DFT results

A substitutional calcium impurity at the aluminum site neighboring interstitial hydrogen in aluminum nitride (charge +1, spin 1/2, about C1 symmetry, nucleus: Al with 4 N at 1.86 to 1.90 Å, 1.9 Å from the atom with the most spin) was studied in HSE06, where its ²⁷Al nuclear quadrupole coupling constant (NQCC) equals 6.53 MHz, its asymmetry parameter of the electric-field-gradient (EFG) tensor equals 0.51, its Voronoi spin population of the atom equals -0.004 electrons, its integrated s spin density inside the atomic PAW sphere equals -0.003 electrons, its atomic p spin population ρp (PAW sphere) equals -0.006 electrons and its d-projected spin magnetization within the atom's PAW sphere equals 0.003 electrons.

A substitutional silicon impurity at the aluminum site neighboring a substitutional silicon impurity at the aluminum site in theta-alumina (charge -1, spin 1/2, on the Al site with 4 O at a mean 1.77 Å and the Al site with 6 O at a mean 1.93 Å, about Cs symmetry, nucleus: Al with 6 O at 1.84 to 1.98 Å, 3.23 Å from the atom with the most spin, mean of 2 alike) was studied in HSE06 (remark: this charge is never the stable one), where its ²⁷Al nuclear quadrupole coupling constant (NQCC) equals -4.30 MHz, its asymmetry parameter of the electric-field-gradient (EFG) tensor equals 0.56, its Voronoi spin population of the atom equals 0.011 electrons, its integrated s spin density inside the atomic PAW sphere equals 0.004 electrons, its atomic p spin population ρp (PAW sphere) equals 0.005 electrons and its d-projected spin magnetization within the atom's PAW sphere equals 0.002 electrons.

Al on Sn's site next to Ga on Sn's site in rutile SnO2 (P42/mnm) (charge -1, spin 1/2, about Cs symmetry, nucleus: Al with 6 O at 1.87 to 2.09 Å, part of the defect, 2.09 Å from the atom with the most spin) was studied in PBEsol on HSE06 geometries, where its ²⁷Al nuclear quadrupole coupling constant (NQCC) equals -2.66 MHz and its Voronoi spin population of the atom equals -0.007 electrons.